We ran HSE on the Lu_{Hf}–Sr_{Hf} complex in m-HfO₂ (remark: the host may rearrange around Lu_Hf–Sr_Hf(+2)) and found that its net spin moment (charge +2) is 3 μB.

We ran HSE on the P_{C}–V_{Si} complex in 4H-SiC (remark: P_C–v_Si(0) can rearrange into a lower defect; P_C–v_Si can rearrange into a lower defect; another spin is within 0.1 eV) and found that its net spin moment (charge 0) is 1 μB.